Computed values

According to r²SCAN+rVV10, amorphous La0.54Y0.24Al0.22Ox (remark: a learned potential made the glass) has a density ρ of 5.46 g/cm3.

According to r²SCAN+rVV10, amorphous Te0.3Sb0.28Ge0.22Si0.2 (remark: a learned potential made the glass; this method failed its lab check; its conductivities tend to be low) has an Allen-Feldman thermal conductivity at 100 K of 0.143 W/(m·K), an Allen-Feldman thermal conductivity at 150 K of 0.151 W/(m·K), an Allen-Feldman thermal conductivity at 200 K of 0.154 W/(m·K), an Allen-Feldman thermal conductivity at 250 K of 0.155 W/(m·K), an Allen-Feldman thermal conductivity at 400 K of 0.157 W/(m·K) and an Allen-Feldman thermal conductivity at 500 K of 0.157 W/(m·K).

According to r²SCAN+rVV10, amorphous Se0.44As0.31Ge0.25 (remark: a learned potential made the glass; its conductivities tend to be high) has a Cahill-Pohl lower limit to the thermal conductivity at room temperature of 0.31 W/(m·K), a high-temperature limit of the Cahill-Pohl minimum thermal conductivity of 0.31 W/(m·K), a longitudinal acoustic (LA) sound velocity vLA of 2.51 km/s and a shear-wave velocity VS of 1.36 km/s.

According to DFT (r2SCAN), amorphous Hf0.32Zr0.27Sr0.23Al0.18O1.68 (remark: a learned potential made the glass) has a low-frequency dielectric constant of 16.530.